Calculated properties

When PbZn4S2Se3 (space group R3m) (on the lattice of HgZn4S2Se3) is calculated with DFT-r2SCAN (remark: without LO-TO splitting), the top optical phonon is 367 cm-1.

When Ca2PdH4 (space group #139) is calculated with MACE-MPA-0 (machine-learned potential) (remark: without LO-TO splitting), the top optical phonon is 1780 cm-1.

We ran PET-OMat-S (machine-learned potential) on ZrNbW2N4 (space group #25) (remark: without LO-TO splitting) and found that its top optical phonon is 629 cm-1.

We ran SevenNet-l3i5 (machine-learned potential) on YPdZn4 (space group #160) (remark: without LO-TO splitting) and found that its top optical phonon is 260 cm-1.

When Na2InGaS4 (space group #82) (in the Na2InGaSe4 lattice) is calculated with DFT-PBEsol (remark: without LO-TO splitting), the top optical phonon is 313 cm-1.

When MgHgGe2As4 (space group #82) (uniaxially strained by +2.4% along [001]) is calculated with PET-OMAD-S (machine-learned potential) (remark: without LO-TO splitting), the top optical phonon is 286 cm-1.

We ran MACE-MPA-0 (machine-learned potential) on BaPb3O4 (space group #107) (remark: without LO-TO splitting) and found that its top optical phonon is 450 cm-1.

When VGeP (space group #129) is calculated with PET-MAD-S 1.6 (machine-learned potential) (remark: without LO-TO splitting), the top optical phonon is 385 cm-1.

When Hf2NiSn3 (space group #166) is calculated with PET-OMat-S (machine-learned potential) (remark: without LO-TO splitting), the top optical phonon is 251 cm-1.

When AlBN2 (space group #160) (15 GPa) is calculated with DFT-r2SCAN (remark: without LO-TO splitting), the top optical phonon is 1217 cm-1.

When K2HgSiSe4 (space group I-42m) is calculated with PET-OMat-S (machine-learned potential) (remark: without LO-TO splitting), the top optical phonon is 382 cm-1.

We ran r2SCAN+D3(BJ) on K2SiP2 (space group Ibam) (remark: without LO-TO splitting) and found that its top optical phonon is 493 cm-1.

When InB4NAs4 (space group R3m) (+1.2% biaxial strain in the (10-10) plane) is calculated with MACE-MPA-0 (machine-learned potential) (remark: without LO-TO splitting), the top optical phonon is 626 cm-1.

When Lu2Ge2O7 (lutetium digermanate) (space group #12) is calculated with SevenNet-l3i5 (machine-learned potential) (remark: without LO-TO splitting), the top optical phonon is 927 cm-1.

We ran DFT-HSE06 on LuMnNO (space group P4/mmm) (remark: not the ground state; without LO-TO splitting) and found that its top optical phonon is 509 cm-1.

When CrCoPd2 (space group #123) is calculated with MACE-MPA-0 (machine-learned potential) (remark: without LO-TO splitting), the top optical phonon is 213 cm-1.

When Ar (argon) (space group #223) is calculated with r2SCAN+D3(BJ) (remark: without LO-TO splitting), the top optical phonon is 106 cm-1.

We ran rVV10 on SbSe (space group #164) (in the SbS lattice) (remark: without LO-TO splitting) and found that its top optical phonon is 202 cm-1.

When K2TiCl2I4 (space group C2/m) (on the lattice of K2HfCl2I4) is calculated with DFT-HSE06 (remark: without LO-TO splitting), the top optical phonon is 360 cm-1.

We ran DFT-r2SCAN on Mg3PBr3 (space group Pm) (remark: without LO-TO splitting) and found that its top optical phonon is 430 cm-1.

We ran DFT-HSE06 on Ti3C2 (space group #164) (remark: without LO-TO splitting) and found that its top optical phonon is 648 cm-1.

We ran DFT-HSE06 on CaCu2Sn (space group #123) (remark: without LO-TO splitting) and found that its top optical phonon is 227 cm-1.

When KCuH2 (space group #12) is calculated with DFT-PBEsol (remark: without LO-TO splitting), the top optical phonon is 1386 cm-1.

When InAl2As2Bi (space group #6) is calculated with SOGGA11 (remark: without LO-TO splitting), the top optical phonon is 365 cm-1.

When CaZn4S5 (space group I-4m2) (on the lattice of CaZn4Se5) is calculated with DFT-PBEsol (remark: without LO-TO splitting), the top optical phonon is 304 cm-1.

We ran PET-OMat-S (machine-learned potential) on L12 CrPt3 (under biaxial strain of +0.75% in the (110) plane) (remark: without LO-TO splitting) and found that its top optical phonon is 198 cm-1.

We ran PET-OMAD-S (machine-learned potential) on ScAgO2 (space group #194) (8 GPa) (remark: without LO-TO splitting) and found that its top optical phonon is 718 cm-1.

We ran DFT-PBEsol on Bi2N (space group #141) (remark: without LO-TO splitting) and found that its top optical phonon is 141 cm-1.

We ran PET-OMAD-S (machine-learned potential) on Ga5PN3Sb (space group #160) (remark: without LO-TO splitting) and found that its top optical phonon is 670 cm-1.

We ran r2SCAN+D3(BJ)-ATM on FrK3I4 (space group #65) (remark: without LO-TO splitting) and found that its top optical phonon is 123 cm-1.

We ran DFT-r2SCAN on NbFe2In (space group #225) (under biaxial strain of +1% in the (110) plane) (remark: without LO-TO splitting) and found that its top optical phonon is 263 cm-1.

When WMoO4 (space group #65) is calculated with DFT-PBEsol (remark: without LO-TO splitting), the top optical phonon is 734 cm-1.